Simulation summary

We ran GW (G0W0 from HSE06) on orthorhombic Cd$_2$HgS$_3$ [Imm2] and found that its calculated band gap is 1.70 eV. When orthorhombic Al$_4$CO$_4$ [Cmc2$_1$] is calculated with LDA, the electron effective mass is 0.39 m_e. When vacancy-ordered double perovskite Cs2SnBr6 [Fm-3m] is calculated with GGA-PBEsol, the lowest optical phonon at the zone centre (negative if imaginary) is 30.31 cm⁻¹ and the birefringence (extraordinary less ordinary index) is 0.000. When orthorhombic BeCd$_3$TeS$_3$ [Amm2] (keeping the BeHg$_3$TeS$_3$ lattice) is calculated with PBEsol0, the calculated smallest direct gap is 2.501 eV and the median energy of the optical transitions is 6.966 eV. We ran r²SCAN+rVV10 on ZrTaSn2S8 [P2/m] (+2.4% biaxial strain in the (100) plane) and found that its density of states within about 0.4 eV of the Fermi level is 0.205 states/eV per atom. When orthorhombic Cu$_2$CeLa$_3$O$_8$ [Amm2] (under an applied pressure of 2 GPa) is calculated with GGA-PBEsol, the lattice constant a is 5.587 Å, the lattice constant b is 5.591 Å, the lattice constant c is 12.04 Å, the density is 7.173 g/cm³, the mean distance to the nearest neighbour is 2.161 Å and the shortest distance from Ce to its first shell of neighbours is 2.251 Å. We ran SevenNet-0 (machine-learned potential) on monoclinic NiAgCu$_2$ [P2/m] and found that its lowest optical phonon at the zone centre (negative if imaginary) is 50.32 cm⁻¹. We ran r²SCAN+D3(BJ) on trigonal WMo$_2$TaSe$_8$ [P3m1] and found that its formation energy is -0.75 eV/atom. When tetragonal Cs$_3$Cu$_2$I [P4/mmm] is calculated with GGA-PBEsol, the calculated band gap is 0.00 eV. When orthorhombic MnFe$_8$Ni$_3$ [Pmmm] is calculated with HSE03, the calculated band gap is 0.00 eV. We ran HSE on tetragonal NaCu$_2$VS$_4$ [P$\bar{4}$2m] (under uniaxial strain of -1.2% in the [110] direction) and found that its mean transverse strain is 0.350 %. When rhombohedral MnCo$_4$Te$_6$ [R$\bar{3}$] ((0001) biaxial strain, ε = -3%) is calculated with GGA-PBEsol (remark: not the ground state), the magnetic moment is 0.27 μB/atom. We ran r²SCAN on cubic SrPb$_3$Po$_4$ [Pm$\bar{3}$m] (remark: doubtful) and found that its hole mass (harmonic mean over directions) is 0.140 m_e. We ran GGA-PBEsol on orthorhombic Ga$_2$BiSb [Pmm2] and found that its volume is 30.1 Å³/atom. We ran HSE06+D3 on trigonal Ga$_2$TeS [P$\bar{3}$m1] (under uniaxial strain of +0.8% in the [1$\bar{1}$00] direction) and found that its calculated band gap is 0.68 eV. We ran GGA-PBEsol on trigonal Ti$_3$VC$_2$P$_2$ [P3m1] and found that its density of states within about 0.4 eV of the Fermi level is 0.463 states/eV per atom.